Calculated properties

[rev-vdW-DF2] Ti₃HfSi₄ (space group Pmmm) (remark: doubtful: it includes the strain energy of another functional's geometry): ΔHf = -0.49 eV/atom